Relaxed structures from a DFT study of the reaction C5H15N2Si* → CH3* + C4H12N2Si* at a full inhibitor layer of tris(dimethylamino)(methyl)silane (bound by SiMe(NMe2)3 → SiC5H15N2* + C2H6N*; 1.3 per nm²) on bare W(110)

They can include metastable forms and reference structures, such as a clean host or a free molecule. Learned potentials proposed many of the starting structures, and made any amorphous part.

A slab (C14H42N6Si2W84), relaxed in r2SCAN+rVV10 with the first 42 atoms held:
148
Lattice="12.9382 0 0 -5.9863 11.47 0 0 0 27.5" pbc="T T F"
W 3.862 0.273 6
W 11.586 0.819 6
W 6.373 1.365 6
W 1.159 1.912 6
W 8.883 2.458 6
W 3.669 3.004 6
W -1.545 3.55 6
W 6.179 4.096 6
W 0.965 4.643 6
W 8.69 5.189 6
W 3.476 5.735 6
W -1.738 6.281 6
W 5.986 6.827 6
W 0.772 7.374 6
W 8.497 7.92 6
W 3.283 8.466 6
W -1.931 9.012 6
W 5.793 9.558 6
W 0.579 10.104 6
W -4.635 10.651 6
W 3.09 11.197 6
W 0 0 8.235
W 7.724 0.546 8.235
W 2.51 1.092 8.235
W 10.235 1.639 8.235
W 5.021 2.185 8.235
W -0.193 2.731 8.235
W 7.531 3.277 8.235
W 2.317 3.823 8.235
W 10.042 4.37 8.235
W 4.828 4.916 8.235
W -0.386 5.462 8.235
W 7.338 6.008 8.235
W 2.124 6.554 8.235
W -3.09 7.101 8.235
W 4.635 7.647 8.235
W -0.579 8.193 8.235
W 7.145 8.739 8.235
W 1.931 9.285 8.235
W -3.283 9.832 8.235
W 4.441 10.378 8.235
W -0.772 10.924 8.235
W 6.19 4.098 10.444
W 3.858 0.272 10.459
W 11.597 0.845 10.463
W 6.358 1.347 10.469
W 1.168 1.927 10.479
W 8.892 2.463 10.477
W 3.67 3.013 10.475
W -1.533 3.564 10.487
W 0.965 4.622 10.485
W 8.69 5.187 10.469
W 3.484 5.748 10.479
W -1.753 6.266 10.468
W 5.99 6.838 10.487
W 0.775 7.382 10.48
W 8.503 7.916 10.454
W 3.278 8.466 10.472
W -1.918 9.021 10.465
W 5.786 9.55 10.471
W 0.584 10.109 10.492
W -4.643 10.639 10.462
W 3.082 11.18 10.469
W 0.002 0.005 12.58
W 2.525 1.084 12.613
W 10.215 1.643 12.589
W 5.034 2.152 12.573
W 7.51 3.262 12.594
W 7.329 5.972 12.599
W 2.15 6.595 12.582
W -3.093 7.107 12.59
W -0.602 8.169 12.593
W -3.324 9.823 12.587
W 4.41 10.423 12.569
W 7.687 0.542 12.697
W 2.385 3.779 12.711
W 4.814 4.973 12.657
W -0.382 5.448 12.681
W 4.687 7.697 12.736
W 7.138 8.734 12.706
W -0.16 2.724 12.802
W 10.017 4.364 12.771
W 1.92 9.274 12.792
W -0.82 10.902 12.784
N 3.618 4.538 14.449
N 6.061 8.227 14.533
H 2.185 6.119 14.694
H 6.573 6.171 14.818
H 4.987 3.008 14.915
Si -1.021 4.373 14.891
Si 0.937 10.927 14.885
H 5.656 10.267 14.969
N -0.321 2.674 15.099
N 10.083 4.376 15.07
H -1.246 8.588 15.128
N -0.889 10.69 15.076
H 10.983 1.318 15.213
C 3.053 5.651 15.207
H -2.745 6.498 15.235
N 1.79 9.336 15.151
H 9.417 2.372 15.29
H 3.578 10.446 15.333
H 1.58 3.549 15.388
C 4.311 3.697 15.429
H 8.59 5.778 15.441
H 3.792 6.422 15.45
C 6.493 7.118 15.383
H 0.44 7.709 15.357
C 6.096 9.39 15.445
H -2.639 9.601 15.439
H 3.418 0.413 15.486
H 4.955 1.28 15.475
H 1.528 1.793 15.554
H 3.732 8.698 15.556
C -1.56 9.504 15.625
H 8.237 3.598 15.678
C 9.644 5.654 15.665
H 7.137 9.636 15.694
C 4.475 0.358 15.771
H 12.529 0.696 15.756
C 11.887 1.582 15.758
C 0.991 2.721 15.773
C 9.301 3.341 15.763
C 3.105 9.564 15.767
H 7.451 7.352 15.862
C 1.165 8.264 15.946
H 3.617 3.128 16.062
H 4.946 4.317 16.078
H 2.615 5.289 16.151
H 5.759 6.923 16.182
H 1.939 7.564 16.257
C 7.381 0.46 16.435
H 6.928 1.451 16.405
H 5.57 9.176 16.385
H 8.46 0.6 16.495
C -0.491 5.215 16.516
H 0.591 5.262 16.613
H -0.868 6.235 16.572
H -1.393 9.422 16.708
H 11.645 1.839 16.799
H 9.566 3.287 16.829
H 9.789 5.65 16.753
H 4.557 0.241 16.86
H 0.868 2.826 16.86
H 0.702 8.66 16.857
H 3.015 9.702 16.853
H -0.886 4.66 17.377
H 1.064 11.425 17.351
